cubic Li3Bi [Fm-3m]; r2SCAN+rVV10; average volume per atom: 19 A^3/atom